First-principles data

DFT (PBE) run on Al2PAs (space group Pm, monoclinic), +0.8% uniaxial strain parallel to [010] finished: largest As–ligand distance in the first coordination shell = 2.480 Å, average transverse strain = -0.197 %
DFT (PBE) run on GaAlNAs (space group Pmm2), +0.75% biaxial strain in the (001) plane finished: largest As–ligand distance in the first coordination shell = 2.412 Å, relative change in the (001) interplanar spacing = -0.924 %
DFT (PBEsol) run on Al4PAs3 (space group Pmm2, orthorhombic) finished: largest As–ligand distance in the first coordination shell = 2.465 Å
DFT (r2SCAN) run on AlGaAsP (space group Pmm2, orthorhombic), (010) plane strained biaxially by +2.4% finished: largest As–ligand distance in the first coordination shell = 2.483 Å, relative change in the (010) interplanar spacing = -1.163 %
DFT (LDA) run on Ga4Al3As7 (space group Cm, monoclinic), (100) plane strained biaxially by -2.4% finished: largest As–ligand distance in the first coordination shell = 2.436 Å, relative change in the (100) interplanar spacing = 1.464 %
DFT (PBEsol) run on β-trilithium arsenate, +1.2% uniaxial strain parallel to [001] finished: largest As–ligand distance in the first coordination shell = 1.725 Å, average transverse strain = -0.259 %
DFT (PBE) run on In4Ga4P5As3 (space group Cm), +0.8% uniaxial strain along [010] finished: largest As–ligand distance in the first coordination shell = 2.634 Å, average transverse strain = -0.192 %
DFT (PBE) run on In7PAs3Sb3 (space group Imm2, orthorhombic), (001) plane strained biaxially by -3% finished: largest As–ligand distance in the first coordination shell = 2.680 Å, relative change in the (001) interplanar spacing = 3.132 %